1. amorphous phase of InGaZnO₄ (3 K/ps quench), Zn atom (bonded to 4 O; 2.43 Å from the defect) at interstitial H (charge -1; as a hydroxyl; nearest metals Zn at 2.4 Å, Ga at 2.5 Å, In at 2.6 Å, In at 2.7 Å and Zn at 3.0 Å): r²SCAN (remark: not checked against measurements; a learned potential made the glass; it may ionize in a larger cell; metals trap two of the electrons, and in HSE06 such forms are almost never as stable as charge +1; includes a lasting rearrangement of the glass; without the cell's charged background, about 0.2 eV higher per unit of positive charge; with the core hole its sign may differ) initial-state contribution to the Zn 1s binding energy shift from the average over Zn atoms in the defect-free film 0.53 eV, Zn 1s BE shift (initial state only, same atom, defective minus pristine) 0.34 eV